* a-SiO2 with a surface OH coverage of 4.1 per nm², reaction benzotriazole → C6H4N3* + H* (by N-H scission, opening one of the surface's Si-O bonds), 1.45 nm² supercell: HSE06-D3(BJ)//r²SCAN+rVV10 (remark: r2SCAN+rVV10 missed its lab check on barriers; one patch of a glass that a learned potential made; the slab has a lower form) activation barrier (from the adsorbed state) 2.02 eV, transition-state energy (relative to the separated reactants) 0.47 eV
* clean Si(001)-2×1, strained by −3.0% in its plane, reaction Si2H6(g) → Si2H5* + H* (dissociative adsorption) at the two atoms of one dimer (bare Si and bare Si), 2.22 nm² cell: RPBE//r²SCAN+rVV10 (remark: r2SCAN+rVV10 missed its lab check on barriers) activation barrier (from the adsorbed state) 0.25 eV, transition-state energy (relative to the separated reactants) 0.37 eV, reverse barrier 1.96 eV, overall barrier (largest rise from any state to a later one) 0.37 eV
* NH2/NH-terminated β-Si3N4(0001) (6.0 NH2/nm², 6.0 NH/nm²), etch step (*N)2GeF2 + H2O(g) → (*N)GeF2(OH) + *NH (H2O breaking the Ge-N back bond; once the site has reacted with 1 HF; Ge in place of the reacting Si atom; the site also has a dative bond to *NH2), 1.50 nm² surface cell: RPBE//r²SCAN+rVV10 (remark: r2SCAN+rVV10 missed its lab check on barriers; a higher saddle may lie on the way) activation barrier (from the adsorbed state) 1.62 eV, transition-state energy (relative to the separated reactants) 1.37 eV, reverse barrier 1.15 eV
* (2×1) phase of H-covered Si(001), reaction GeH2(g) + H* → GeH3* (insertion in a surface bond) at a surface Ge atom next to Si, 2.36 nm² surface cell: RPBE//r²SCAN+rVV10 (remark: not checked against measurements) activation barrier (from the adsorbed state) 0.00 eV, transition-state energy (relative to the separated reactants) -0.39 eV, reverse barrier 1.39 eV